Calculated properties

Co2CrIn (Fm-3m) was studied in r2SCAN meta-GGA, where its dip position in the reflection spectrum equals 460 nm and its reflectance at the dip equals 47 %.